Calculated properties

According to r²SCAN, LaMg4Cu2 (space group Cmmm) has an abs. cross section per particle volume (small sphere in water, 400–700 nm) of 20 μm²/μm³ and an abs. cross section per particle volume (small sphere in water, 700–1350 nm) of 3.7 μm²/μm³.
At the r²SCAN level, Hf2Ir2Al (space group Immm) shows an abs. cross section per particle volume (small sphere in water, 400–700 nm) of 16 μm²/μm³ and an abs. cross section per particle volume (small sphere in water, 700–1350 nm) of 5.7 μm²/μm³.
At the r2SCAN+rVV10 level, lanthanum yttrium arsenide (LaYAs<sub>2</sub>) (space group P4/mmm) shows an abs. cross section per particle volume (small sphere in water, 400–700 nm) of 11 μm²/μm³ and an abs. cross section per particle volume (small sphere in water, 700–1350 nm) of 4.3 μm²/μm³.
According to r²SCAN, ZrZn<sub>2</sub> intermetallic (space group P6<sub>3</sub>/mmc) has an abs. cross section per particle volume (small sphere in water, 400–700 nm) of 17 μm²/μm³ and an abs. cross section per particle volume (small sphere in water, 700–1350 nm) of 6.1 μm²/μm³.
According to r²SCAN, CrRh<sub>5</sub>Cu<sub>2</sub> intermetallic (space group I4/mmm) has an abs. cross section per particle volume (small sphere in water, 400–700 nm) of 9.1 μm²/μm³ and an abs. cross section per particle volume (small sphere in water, 700–1350 nm) of 2.3 μm²/μm³.
According to r²SCAN, TiVWIr intermetallic (space group F-43m) has an abs. cross section per particle volume (small sphere in water, 400–700 nm) of 8.8 μm²/μm³ and an abs. cross section per particle volume (small sphere in water, 700–1350 nm) of 2.0 μm²/μm³.
At the r²SCAN level, NbWMo intermetallic (space group I4mm) shows an abs. cross section per particle volume (small sphere in water, 400–700 nm) of 10 μm²/μm³ and an abs. cross section per particle volume (small sphere in water, 700–1350 nm) of 3.9 μm²/μm³.
At the r²SCAN level, TaVRu (space group I4mm) shows an abs. cross section per particle volume (small sphere in water, 400–700 nm) of 8.3 μm²/μm³ and an abs. cross section per particle volume (small sphere in water, 700–1350 nm) of 4.4 μm²/μm³.
According to r²SCAN, lanthanum manganese nickel phosphide (LaMnNiP<sub>2</sub>) (space group I-4m2) has an abs. cross section per particle volume (small sphere in water, 400–700 nm) of 18 μm²/μm³ and an abs. cross section per particle volume (small sphere in water, 700–1350 nm) of 6.7 μm²/μm³.
According to r²SCAN, SrPt2Sn2 (space group P21/m) has an abs. cross section per particle volume (small sphere in water, 400–700 nm) of 29 μm²/μm³ and an abs. cross section per particle volume (small sphere in water, 700–1350 nm) of 4.4 μm²/μm³.
According to r²SCAN, chromium iron boride (Cr<sub>2</sub>FeB<sub>2</sub>) (space group Immm) has an abs. cross section per particle volume (small sphere in water, 400–700 nm) of 10 μm²/μm³ and an abs. cross section per particle volume (small sphere in water, 700–1350 nm) of 3.9 μm²/μm³.
At the r²SCAN level, LaPd2Al3 (space group P6/mmm) shows an abs. cross section per particle volume (small sphere in water, 400–700 nm) of 21 μm²/μm³ and an abs. cross section per particle volume (small sphere in water, 700–1350 nm) of 8.0 μm²/μm³.
According to r²SCAN, La5Pt3 (space group P63/mcm) has an abs. cross section per particle volume (small sphere in water, 400–700 nm) of 26 μm²/μm³ and an abs. cross section per particle volume (small sphere in water, 700–1350 nm) of 3.8 μm²/μm³.
At the r²SCAN level, FeNiPdPt intermetallic (space group I-4m2) shows an abs. cross section per particle volume (small sphere in water, 400–700 nm) of 11 μm²/μm³ and an abs. cross section per particle volume (small sphere in water, 700–1350 nm) of 3.9 μm²/μm³.
At the r²SCAN level, HfPd<sub>2</sub>Zn intermetallic (space group Pmmn) shows an abs. cross section per particle volume (small sphere in water, 400–700 nm) of 15 μm²/μm³ and an abs. cross section per particle volume (small sphere in water, 700–1350 nm) of 6.5 μm²/μm³.
According to r²SCAN, La<sub>5</sub>NS<sub>4</sub> (space group R-3m) has an abs. cross section per particle volume (small sphere in water, 400–700 nm) of 30 μm²/μm³ and an abs. cross section per particle volume (small sphere in water, 700–1350 nm) of 21 μm²/μm³.
At the r²SCAN level, MnAu3Zn2 (space group P4/mmm) shows an abs. cross section per particle volume (small sphere in water, 400–700 nm) of 21 μm²/μm³ and an abs. cross section per particle volume (small sphere in water, 700–1350 nm) of 2.0 μm²/μm³.
At the r²SCAN level, gold aluminum germanide (Au<sub>6</sub>AlGe<sub>2</sub>) (space group C2/m) shows an abs. cross section per particle volume (small sphere in water, 400–700 nm) of 14 μm²/μm³ and an abs. cross section per particle volume (small sphere in water, 700–1350 nm) of 3.3 μm²/μm³.
According to r²SCAN, ScMg5Pd2 (space group Immm) has an abs. cross section per particle volume (small sphere in water, 400–700 nm) of 22 μm²/μm³ and an abs. cross section per particle volume (small sphere in water, 700–1350 nm) of 3.2 μm²/μm³.
At the r²SCAN level, Sr<sub>2</sub>Ag<sub>4</sub>Zn<sub>5</sub> intermetallic (space group Fmmm) shows an abs. cross section per particle volume (small sphere in water, 400–700 nm) of 27 μm²/μm³ and an abs. cross section per particle volume (small sphere in water, 700–1350 nm) of 4.7 μm²/μm³.
According to r²SCAN, La<sub>3</sub>YPd<sub>12</sub> intermetallic (space group P4/mmm) has an abs. cross section per particle volume (small sphere in water, 400–700 nm) of 8.6 μm²/μm³ and an abs. cross section per particle volume (small sphere in water, 700–1350 nm) of 6.5 μm²/μm³.
At the r2SCAN+rVV10 level, LaAuBi<sub>2</sub> intermetallic (space group P4/nmm) shows an abs. cross section per particle volume (small sphere in water, 400–700 nm) of 14 μm²/μm³ and an abs. cross section per particle volume (small sphere in water, 700–1350 nm) of 4.5 μm²/μm³.
According to r²SCAN, niobium molybdenum sulfide (NbMoS<sub>3</sub>) (space group P2<sub>1</sub>/m) has an abs. cross section per particle volume (small sphere in water, 400–700 nm) of 10 μm²/μm³ and an abs. cross section per particle volume (small sphere in water, 700–1350 nm) of 6.1 μm²/μm³.
According to r²SCAN, YbPd<sub>3</sub> intermetallic (space group Pm-3m) has an abs. cross section per particle volume (small sphere in water, 400–700 nm) of 12 μm²/μm³ and an abs. cross section per particle volume (small sphere in water, 700–1350 nm) of 7.8 μm²/μm³.